formula; space group; case; functional; remark; substitution energy [eV]
AlCd2Ca2As; P-6, No. 174; Pb_As (next to 3 Ca and 6 Cd), 1 in 6; PBEsol; doubtful; 0.68